Crystal  Case  Theory  Remark  Bader charge on the attacked S atom [e]  net atomic charge of the leaving S from Bader analysis [e]  QTAIM charge of the molecule's Br atom [e]  Partial charge (Bader) on the transferred H [e]
a-GeS₂  reaction S-S + HBr → S-Br + H-S of one molecule with one S-S bond, at one 2.05 Å bond picked for a low transition state, with the attacked S bonded to 1 S and 1 Ge, and the leaving S to 1 S and 1 Ge at an angle of 101° to the bond, in the product  r2SCAN+rVV10  a learned potential made the glass  -0.27  -0.30  -0.09  0.01